Computed values

DFT (PBEsol) gives ordered Hf0.5Zr0.5O2 [#14] a minimum Zr–neighbor distance d_min of 2.094 angstrom.

DFT (PBEsol) gives baddeleyite (ZrO2) a minimum Zr–neighbor distance d_min of 2.044 angstrom.